{"formula": "zinc-blende InSb", "sg": "F-43m", "case": "B on Sb's site", "xc": "hybrid DFT (HSE06)", "shortest B–In bond length, q = -2 [Å]": 2.30, "displacement of B from the lattice site in charge state -2 [Å]": 0.03}